DFT results

non-crystalline HfO2 with 6.7 surface OH groups per square nanometer, HfCl4 adsorbed on a full inhibitor layer of butyl(dimethylamino)dimethylsilane (bound by SiMe2(nBu)(NMe2) + H* → SiC6H15* + C2H7N; 2.5 per nm²), less one molecule per cell,, slab cell with a surface area of 1.19 nm²
functional: transition-state theory on ωB97M-V//r2SCAN+rVV10
remark: not checked against measurements; one patch of a glass that a learned potential made; with estimated vibrations
Arrhenius activation energy Ea,des for desorption of the intact molecule, T = 250 °C: 1.77 eV
log10 of the rate coefficient for molecular desorption in s⁻¹ at 150 °C: -3.5
log10 of the rate coefficient for molecular desorption in s⁻¹ at 250 °C: 0.5
log10 of the rate coefficient for molecular desorption in s⁻¹ at 350 °C: 3.2